| formula | case | method | remark | result |
|---|---|---|---|---|
| amorphous InGaZnO₄ surface with OH at an areal density of 6.9 nm⁻² | surface O atom (bonded to H and In, and to Al of the adsorbate; 0.3 Å above the adsorbate-free surface's top heavy atom) beside the adsorbed product of the step O-AlEt2* + H2O → O-AlEt(OH)* + C2H6 (earlier: AlEt3 monomer binds at O-H and loses Et as C2H6), coverage 0.86 per nm² | r²SCAN+rVV10 | one small patch, and a learned potential made the glass; the surface is metastable, as it has a lower form; the product may have lower forms | r(O-H) 0.96 Å; r(O-In) 2.18 Å; oxygen–aluminum bond distance to the adsorbate 1.83 Å |
| ZrO₂(1̄11) (monoclinic, clean surface) | O atom (bonded to H and O, and to Zr of the surface; donating an H bond to O) of intact adsorbed H2O2, coverage 0.75 per nm² | r²SCAN+rVV10 | at best metastable, as a reacted form is lower | r(O-H) 1.05 Å; d_O-O 1.45 Å; adsorbate–surface O–Zr bond length 2.28 Å; H···O hydrogen-bond length (as donor) 1.48 Å; height above the topmost non-hydrogen atom of the adsorbate-free surface 0.7 Å |
| La₂O₃(0001) (hexagonal, hydroxylated, 10.0 OH/nm²) | surface O atom (bonded to H and 2 La, and to Ta of the adsorbate; donating an H bond to O; 0.1 Å below the adsorbate-free surface's top heavy atom) beside the adsorbed product of the step O-H* + O-Ta(NMe2)4* → (O)2Ta(NMe2)3* + HNMe2 (earlier: Ta(NMe2)5 binds at O-H and loses NMe2 as HNMe2), coverage 0.83 per nm² | r²SCAN+rVV10 | one of several forms of this termination; the surface is metastable, as it has a lower form; the product may have lower forms | r(O-H) 0.96 Å; O-La bond length (min) 2.48 Å; distance from O to its farthest bonded La neighbor 2.57 Å; oxygen–tantalum bond distance to the adsorbate 2.18 Å; H···O hydrogen-bond length (as donor) 2.22 Å |